r2SCAN+rVV10 on r2SCAN geometries predicts that (310) cleavage of silicon (Si) (Fd-3m) (a cut that shares one atomic plane's atoms between the two sides) (remark: not checked against measurements; this cut was chosen for its relaxed work, and a flat one may break fewer bonds) has an unrelaxed work of separation (both surfaces combined) of 4.97 J m-2 and a maximum traction under rigid separation (estimated at the r2SCAN peak-traction opening) of 33.5 GPa.

RPBE on rescaled r2SCAN geometries predicts that (0001) cleavage of tantalum nitride (TaN) (P-62m) (ε-phase structure, a cut that shares one atomic plane's atoms between the two sides, with N outermost on one side and Ta and N on the other) (remark: not checked against measurements; may be of another magnetic state; this cut was chosen for its relaxed work, and a flat one may break fewer bonds) has an unrelaxed work of separation (both surfaces combined) of 6.85 J m-2 and a maximum traction under rigid separation (estimated at the r2SCAN peak-traction opening) of 56.3 GPa.

RPBE on rescaled r2SCAN geometries predicts that cleavage on the (001) plane of RuO2 (P42/mnm) (rutile-type structure, cut between atomic planes 1.55 Å apart, with Ru and O outermost on both sides) (remark: not checked against measurements; alternating moments, which are left out, would lower it) has an unrelaxed work of separation (both surfaces combined) of 3.85 J m-2 and a maximum traction under rigid separation (estimated at the r2SCAN peak-traction opening) of 37.6 GPa.

r2SCAN+rVV10 on r2SCAN geometries predicts that (10-10) cleavage of palladium silicide (Pd2Si) (P-62m) (Fe2P-type structure, cut between atomic planes 1.49 Å apart, with Pd and Si outermost on one side and Pd on the other) (remark: not checked against measurements) has an unrelaxed work of separation (both surfaces combined) of 4.38 J m-2 and a maximum traction under rigid separation (estimated at the r2SCAN peak-traction opening) of 26.2 GPa.

r2SCAN+rVV10 on r2SCAN geometries gives cleavage on the (111) plane of LiF (Fm-3m) (cut between atomic planes 1.15 Å apart, with Li outermost on one side and F on the other) (remark: not checked against measurements; may depend on the slab's thickness) an unrelaxed work of separation (both surfaces combined) of 10.24 J m-2.